formula; case; method; remark; quadrupole coupling C_Q of ¹⁷O [MHz]
InGaZnO4 in a low-density amorphous state at 4.75 g/cm³; O atom (bonded to 2 In and 1 Ga at 1.89 to 2.04 Å), melt-quench model no. 8, without defects; r²SCAN with semicore states; "such values missed their lab check; a learned potential made the glass"; 4.62